Q: What does DFT (LDA) give for m-lanthanum vanadate (remark: the highest of several in any direction)?
A: The ω_LO(Γ) is 949 1/cm.

Q: What does r2SCAN+D3 give for wulfenite (lead molybdate) (I4_1/a, tetragonal) (remark: D3 may have made this false; the highest of several in any direction)?
A: The ω_LO(Γ) is 897 1/cm.

Task: estimate the revPBE+D3 result for calcium hydroxide (Ca(OH)2) (P-3m1, trigonal) (remark: the highest of several in any direction).
Answer: ω_LO(Γ) 3731 1/cm

Task: estimate the revPBE result for wolframite-type zinc tungstate (remark: the highest of several in any direction).
Answer: ω_LO(Γ) 853 1/cm

Task: estimate the BLYP result for rhombohedral Bi2Te3 (R-3m) (remark: it relaxed far from the starting structure; the highest of several in any direction).
Answer: ω_LO(Γ) 126 1/cm

Task: estimate the DFT-r2SCAN result for orthorhombic palladium diselenide (Pbca, orthorhombic) (remark: the highest of several in any direction).
Answer: ω_LO(Γ) 250 1/cm

Q: What does DFT-PBEsol give for zircon-type terbium phosphate (remark: the highest of several in any direction)?
A: The ω_LO(Γ) is 1158 1/cm.

Task: estimate the DFT-PBEsol result for chalcostibite copper antimony disulfide (remark: the highest of several in any direction).
Answer: ω_LO(Γ) 343 1/cm

Q: What does PBE0 give for bismoclite (bismuth oxychloride) (remark: the highest of several in any direction)?
A: The ω_LO(Γ) is 556 1/cm.

Q: What does r2SCANh give for cesium hexafluorohafnate (Cs2HfF6) (P-3m1, trigonal) (remark: the highest of several in any direction)?
A: The ω_LO(Γ) is 537 1/cm.

Task: estimate the DFT-HSE06 result for Mg3Al2Si3O12 (Ia-3d) (remark: the highest of several).
Answer: ω_LO(Γ) 1064 1/cm

Q: What does RPBE give for cubic cobalt(II,III) oxide (remark: the highest of several)?
A: The ω_LO(Γ) is 570 1/cm.